With PBEsol, we obtain for D1a MoNi4 (r2SCAN-optimized geometry) a ballistic-limit conductance per cross-sectional area, current crossing the (001) plane of 0.790 ×10¹⁵ S/m², a ballistic-limit conductance per cross-sectional area, current crossing the (100) plane of 0.661 ×10¹⁵ S/m², a ballistic-limit conductance per cross-sectional area, current crossing the (110) plane of 0.664 ×10¹⁵ S/m², a ballistic-limit conductance per cross-sectional area, current crossing the (101) plane of 0.754 ×10¹⁵ S/m² and a ballistic-limit conductance per cross-sectional area, current crossing the (111) plane of 0.730 ×10¹⁵ S/m².

With r²SCAN+SOC, we obtain for titanium osmium phosphide (TiOsP) (space group P-62m) (r2SCAN-optimized geometry) a ballistic-limit conductance per cross-sectional area, current crossing the (0001) plane of 0.638 ×10¹⁵ S/m², a ballistic-limit conductance per cross-sectional area, current crossing the (10-10) plane of 0.276 ×10¹⁵ S/m², a ballistic-limit conductance per cross-sectional area, current crossing the (11-20) plane of 0.269 ×10¹⁵ S/m² and a ballistic-limit conductance per cross-sectional area, current crossing the (10-11) plane of 0.551 ×10¹⁵ S/m².

Calculations on fluorite-type YH2 (r2SCAN-optimized geometry) with r²SCAN+SOC yield a ballistic-limit conductance per cross-sectional area, current crossing the (001) plane of 0.457 ×10¹⁵ S/m², a ballistic-limit conductance per cross-sectional area, current crossing the (110) plane of 0.493 ×10¹⁵ S/m² and a ballistic-limit conductance per cross-sectional area, current crossing the (111) plane of 0.524 ×10¹⁵ S/m².

Calculations on calcium nickel silicide (CaNi2Si) (space group P63/mmc) (r2SCAN-optimized geometry) with PBEsol yield a ballistic-limit conductance per cross-sectional area, current crossing the (0001) plane of 0.339 ×10¹⁵ S/m², a ballistic-limit conductance per cross-sectional area, current crossing the (10-10) plane of 0.930 ×10¹⁵ S/m², a ballistic-limit conductance per cross-sectional area, current crossing the (11-20) plane of 0.912 ×10¹⁵ S/m² and a ballistic-limit conductance per cross-sectional area, current crossing the (10-11) plane of 0.886 ×10¹⁵ S/m².

Calculations on antiperovskite La3PbC (r2SCAN-optimized geometry) with r²SCAN yield a ballistic-limit conductance per cross-sectional area, current crossing the (001) plane of 0.293 ×10¹⁵ S/m², a ballistic-limit conductance per cross-sectional area, current crossing the (110) plane of 0.300 ×10¹⁵ S/m² and a ballistic-limit conductance per cross-sectional area, current crossing the (111) plane of 0.306 ×10¹⁵ S/m².

With r²SCAN+SOC, we obtain for LaAu intermetallic (space group Pnma) (r2SCAN-optimized geometry with lattice parameters b < c < a) a ballistic-limit conductance per cross-sectional area, current crossing the (111) plane of 0.227 ×10¹⁵ S/m².

With PBEsol, we obtain for La4C2Cl5 (space group Immm) (r2SCAN-relaxed structure, a < b < c) (remark: without dispersion, so weakly bound layers or chains may lie too far apart) a ballistic-limit conductance per cross-sectional area, current crossing the (001) plane of 0.0118 ×10¹⁵ S/m², a ballistic-limit conductance per cross-sectional area, current crossing the (100) plane of 0.209 ×10¹⁵ S/m², a ballistic-limit conductance per cross-sectional area, current crossing the (010) plane of 0.0657 ×10¹⁵ S/m², a ballistic-limit conductance per cross-sectional area, current crossing the (110) plane of 0.188 ×10¹⁵ S/m², a ballistic-limit conductance per cross-sectional area, current crossing the (101) plane of 0.204 ×10¹⁵ S/m² and a ballistic-limit conductance per cross-sectional area, current crossing the (011) plane of 0.0600 ×10¹⁵ S/m².

Calculations on L21 Ni2NbAl (r2SCAN-optimized geometry) with r²SCAN+SOC (remark: the lattice has imaginary phonons at 295 K in one or more functionals) yield a ballistic-limit conductance per cross-sectional area, current crossing the (001) plane of 0.565 ×10¹⁵ S/m², a ballistic-limit conductance per cross-sectional area, current crossing the (110) plane of 0.595 ×10¹⁵ S/m² and a ballistic-limit conductance per cross-sectional area, current crossing the (111) plane of 0.620 ×10¹⁵ S/m².

With LAK, we obtain for niobium vanadium phosphide (NbVP) (space group Pnma) (structure optimized with r2SCAN, axes chosen so that c > a > b) a ballistic-limit conductance per cross-sectional area, current crossing the (111) plane of 0.638 ×10¹⁵ S/m².

Calculations on antiperovskite Ti3InC (r2SCAN-optimized geometry) with r²SCAN+SOC yield a ballistic-limit conductance per cross-sectional area, current crossing the (001) plane of 0.467 ×10¹⁵ S/m², a ballistic-limit conductance per cross-sectional area, current crossing the (110) plane of 0.441 ×10¹⁵ S/m² and a ballistic-limit conductance per cross-sectional area, current crossing the (111) plane of 0.439 ×10¹⁵ S/m².

Calculations on CaAuAl intermetallic (space group Pnma) (structure optimized with r2SCAN, axes chosen so that c > a > b) with PBEsol yield a ballistic-limit conductance per cross-sectional area, current crossing the (111) plane of 0.399 ×10¹⁵ S/m².

With LAK, we obtain for LuRuB4 (space group Pbam) (r2SCAN structure, axes c < a < b) a ballistic-limit conductance per cross-sectional area, current crossing the (111) plane of 0.234 ×10¹⁵ S/m².

Calculations on PtHg (space group P4/mmm) (r2SCAN structure) with r²SCAN yield a ballistic-limit conductance per cross-sectional area, current crossing the (001) plane of 0.799 ×10¹⁵ S/m², a ballistic-limit conductance per cross-sectional area, current crossing the (100) plane of 0.597 ×10¹⁵ S/m², a ballistic-limit conductance per cross-sectional area, current crossing the (110) plane of 0.512 ×10¹⁵ S/m², a ballistic-limit conductance per cross-sectional area, current crossing the (101) plane of 0.602 ×10¹⁵ S/m² and a ballistic-limit conductance per cross-sectional area, current crossing the (111) plane of 0.581 ×10¹⁵ S/m².

With HSE06, we obtain for lutetium nickel germanide (LuNiGe3) (space group Cmmm) (r2SCAN-optimized geometry with lattice parameters c < a < b) a ballistic-limit conductance per cross-sectional area, current crossing the (111) plane of 0.407 ×10¹⁵ S/m².

Calculations on NP-LaPtSn (structure optimized with r2SCAN, axes chosen so that c > a > b) with PBEsol yield a ballistic-limit conductance per cross-sectional area, current crossing the (111) plane of 0.425 ×10¹⁵ S/m².

Calculations on scandium aluminum germanide (ScAlGe) (space group Cmcm) (r2SCAN-optimized geometry with lattice parameters a < c < b) with r²SCAN yield a ballistic-limit conductance per cross-sectional area, current crossing the (111) plane of 0.422 ×10¹⁵ S/m².

With r²SCAN, we obtain for calcium nickel silicide (CaNi2Si2) (space group I4/mmm) (r2SCAN-optimized geometry) a ballistic-limit conductance per cross-sectional area, current crossing the (001) plane of 0.643 ×10¹⁵ S/m², a ballistic-limit conductance per cross-sectional area, current crossing the (100) plane of 0.832 ×10¹⁵ S/m², a ballistic-limit conductance per cross-sectional area, current crossing the (110) plane of 0.797 ×10¹⁵ S/m², a ballistic-limit conductance per cross-sectional area, current crossing the (101) plane of 0.829 ×10¹⁵ S/m² and a ballistic-limit conductance per cross-sectional area, current crossing the (111) plane of 0.809 ×10¹⁵ S/m².

With r²SCAN+SOC, we obtain for NaTl intermetallic (space group Cmcm) (r²SCAN geometry, cell setting with c < b < a) a ballistic-limit conductance per cross-sectional area, current crossing the (111) plane of 0.297 ×10¹⁵ S/m².

Calculations on Rb3Au7 intermetallic (space group Cmmm) (r2SCAN-optimized geometry with lattice parameters a < c < b) with r²SCAN yield a ballistic-limit conductance per cross-sectional area, current crossing the (001) plane of 0.307 ×10¹⁵ S/m², a ballistic-limit conductance per cross-sectional area, current crossing the (100) plane of 0.133 ×10¹⁵ S/m², a ballistic-limit conductance per cross-sectional area, current crossing the (010) plane of 0.168 ×10¹⁵ S/m², a ballistic-limit conductance per cross-sectional area, current crossing the (110) plane of 0.149 ×10¹⁵ S/m², a ballistic-limit conductance per cross-sectional area, current crossing the (101) plane of 0.231 ×10¹⁵ S/m² and a ballistic-limit conductance per cross-sectional area, current crossing the (011) plane of 0.278 ×10¹⁵ S/m².

With r²SCAN, we obtain for titanium rhodium boride (Ti2Rh6B) (space group Fm-3m) (r2SCAN-optimized geometry) a ballistic-limit conductance per cross-sectional area, current crossing the (001) plane of 0.680 ×10¹⁵ S/m², a ballistic-limit conductance per cross-sectional area, current crossing the (110) plane of 0.676 ×10¹⁵ S/m² and a ballistic-limit conductance per cross-sectional area, current crossing the (111) plane of 0.701 ×10¹⁵ S/m².

With r²SCAN+SOC, we obtain for rock-salt ScSb (space group Fm-3m) (r2SCAN structure) (remark: without dispersion, so weakly bound layers or chains may lie too far apart) a ballistic-limit conductance per cross-sectional area, current crossing the (001) plane of 0.147 ×10¹⁵ S/m², a ballistic-limit conductance per cross-sectional area, current crossing the (110) plane of 0.150 ×10¹⁵ S/m² and a ballistic-limit conductance per cross-sectional area, current crossing the (111) plane of 0.152 ×10¹⁵ S/m².

With LAK, we obtain for Al2NiSc intermetallic (space group Cmcm) (remark: not checked against measurements) a ballistic-limit conductance per cross-sectional area, current crossing the (001) plane of 0.351 ×10¹⁵ S/m², a ballistic-limit conductance per cross-sectional area, current crossing the (100) plane of 0.551 ×10¹⁵ S/m², a ballistic-limit conductance per cross-sectional area, current crossing the (010) plane of 0.415 ×10¹⁵ S/m², a ballistic-limit conductance per cross-sectional area, current crossing the (110) plane of 0.558 ×10¹⁵ S/m², a ballistic-limit conductance per cross-sectional area, current crossing the (101) plane of 0.505 ×10¹⁵ S/m² and a ballistic-limit conductance per cross-sectional area, current crossing the (011) plane of 0.408 ×10¹⁵ S/m².

With r²SCAN+SOC, we obtain for calcium platinum germanide (CaPtGe2) (space group Immm) (r2SCAN-relaxed structure, a < b < c) a ballistic-limit conductance per cross-sectional area, current crossing the (111) plane of 0.389 ×10¹⁵ S/m².

With LAK, we obtain for Heusler Pd2HfAl (space group Fm-3m) (remark: not checked against measurements; the lattice has imaginary phonons at 295 K in one or more functionals) a ballistic-limit conductance per cross-sectional area, current crossing the (001) plane of 0.560 ×10¹⁵ S/m², a ballistic-limit conductance per cross-sectional area, current crossing the (110) plane of 0.635 ×10¹⁵ S/m², a ballistic-limit conductance per cross-sectional area, current crossing the (111) plane of 0.681 ×10¹⁵ S/m² and a ⟨G/A⟩ in the ballistic limit, averaged over all plane normals of 0.633 ×10¹⁵ S/m².

Calculations on zirconium iridium silicide (ZrIrSi) (space group Pnma) (structure optimized with r2SCAN, axes chosen so that c > a > b) with PBEsol yield a ballistic-limit conductance per cross-sectional area, current crossing the (001) plane of 0.445 ×10¹⁵ S/m², a ballistic-limit conductance per cross-sectional area, current crossing the (100) plane of 0.344 ×10¹⁵ S/m², a ballistic-limit conductance per cross-sectional area, current crossing the (010) plane of 0.427 ×10¹⁵ S/m², a ballistic-limit conductance per cross-sectional area, current crossing the (110) plane of 0.393 ×10¹⁵ S/m², a ballistic-limit conductance per cross-sectional area, current crossing the (101) plane of 0.415 ×10¹⁵ S/m² and a ballistic-limit conductance per cross-sectional area, current crossing the (011) plane of 0.444 ×10¹⁵ S/m².

Calculations on hafnium iridium germanide (HfIrGe) (space group Pnma) (structure optimized with r2SCAN, axes chosen so that c > a > b) with HSE06 yield a ballistic-limit conductance per cross-sectional area, current crossing the (111) plane of 0.376 ×10¹⁵ S/m².

Calculations on C49 HfSi2 (space group Cmcm) (r2SCAN structure, axes c < a < b) with HSE06 yield a ballistic-limit conductance per cross-sectional area, current crossing the (111) plane of 0.376 ×10¹⁵ S/m².

Calculations on Mg2Ir5B2As (space group P4/mbm) (r2SCAN-optimized geometry) with HSE06 yield a ballistic-limit conductance per cross-sectional area, current crossing the (001) plane of 0.652 ×10¹⁵ S/m², a ballistic-limit conductance per cross-sectional area, current crossing the (100) plane of 0.278 ×10¹⁵ S/m², a ballistic-limit conductance per cross-sectional area, current crossing the (110) plane of 0.275 ×10¹⁵ S/m², a ballistic-limit conductance per cross-sectional area, current crossing the (101) plane of 0.626 ×10¹⁵ S/m² and a ballistic-limit conductance per cross-sectional area, current crossing the (111) plane of 0.604 ×10¹⁵ S/m².

Calculations on La5Ni6In11 (space group Cmmm) (r2SCAN structure, axes c < a < b) with r²SCAN+SOC yield a ballistic-limit conductance per cross-sectional area, current crossing the (111) plane of 0.242 ×10¹⁵ S/m².

With PBEsol, we obtain for Mg2Ni3P (space group R-3m) (r2SCAN structure) a ballistic-limit conductance per cross-sectional area, current crossing the (0001) plane of 1.01 ×10¹⁵ S/m², a ballistic-limit conductance per cross-sectional area, current crossing the (10-10) plane of 0.551 ×10¹⁵ S/m², a ballistic-limit conductance per cross-sectional area, current crossing the (11-20) plane of 0.542 ×10¹⁵ S/m² and a ballistic-limit conductance per cross-sectional area, current crossing the (10-11) plane of 0.601 ×10¹⁵ S/m².

Calculations on iridium germanide (IrGe4) (space group P3121) (r2SCAN-optimized geometry) with LAK yield a ballistic-limit conductance per cross-sectional area, current crossing the (0001) plane of 0.246 ×10¹⁵ S/m², a ballistic-limit conductance per cross-sectional area, current crossing the (10-10) plane of 0.0900 ×10¹⁵ S/m², a ballistic-limit conductance per cross-sectional area, current crossing the (11-20) plane of 0.0884 ×10¹⁵ S/m² and a ballistic-limit conductance per cross-sectional area, current crossing the (10-11) plane of 0.158 ×10¹⁵ S/m².

Calculations on Sr2Cu2O5 (space group Pbam) (r2SCAN structure, axes c < a < b) with LAK (remark: it has a gap, or nearly one, in some functional, so may be no metal) yield a ballistic-limit conductance per cross-sectional area, current crossing the (111) plane of 0.106 ×10¹⁵ S/m².